crystal & case & theory & remark & result \\
\hline
Si–H bond cleavage in the silicon cluster model SiH(SiH₃)F-H by OH⁻ in aqueous solution & associative pathway, 3 additional explicit waters, etchant concentration 1 mol/L & B3LYP-D4/C-PCM & this method missed its lab check; another path, with a much lower barrier, may be taken instead; rough, as its top isn't a saddle & ΔG at 25 °C from the lower to the upper of the two points defining the ωB97M-V barrier 45.4 kJ/mol \\
amorphous Ga-Zn-O with Ga:Zn = 1:5 & O atom (of those within 4 Å) whose 1s level changes most at an O vacancy (charge 0) & r2SCAN with a full core hole & such values missed their lab check; a learned potential made the glass; some sites include a lasting rearrangement of the glass & highest value over 28 sites of the oxygen K-edge X-ray absorption onset shift, referenced to the same atom without the defect -0.05 eV; O K-edge NEXAFS onset shift scatter (1σ, N = 28 sites) 0.17 eV; ΔE_onset at the O K absorption edge (same atom, with defect minus without), mean over the 8 sites with 1 Ga + 2 Zn coordination -0.34 eV; ΔE_onset at the O K absorption edge (same atom, with defect minus without), mean over the 6 sites with 1 Ga + 3 Zn coordination -0.34 eV; O K-edge XANES onset-energy shift relative to the defect-free host at the same atom, averaged over the 3 sites coordinated by 3 Zn -0.31 eV; O K-edge XANES onset-energy shift relative to the defect-free host at the same atom, averaged over the 9 sites coordinated by 4 Zn -0.20 eV \\